First-principles data

chlorine-covered α-cristobalite SiO$_{2}$(101) at 4.9 Cl atoms/nm², etch step (*O)3SiCl + HCl(g) → (*O)2SiCl2 + *OH (HCl breaking the Si-O back bond), in-plane cell area of 1.63 nm² by r2SCAN+rVV10 -> Si-Cl distance at the transition state (a bond that the reaction forms) 2.19 Å, O-H distance at the transition state (a bond that the reaction forms) 0.99 Å, scissile Cl–H bond length in the transition structure 2.03 Å, scissile Si–O bond length in the transition structure 2.00 Å